a-Zn₃₀.₉W₈.₂Ga₂.₁O₅₈.₈ by r2SCAN+rVV10 (remark: a learned potential made the glass) => gravimetric density 5.819 g/cm3, Young modulus 69.2 GPa, mean coordination of the cations 4.40, average nearest-neighbor bond length 1.947 angstrom, per-atom formation energy -1.81 eV/atom
amorphous Ge9Ga7Se46.2S37.8 by a learned potential => specific mass 3.361 g/cm3, total atom concentration 33.72 atoms/nm³, ⟨r⟩ 2.347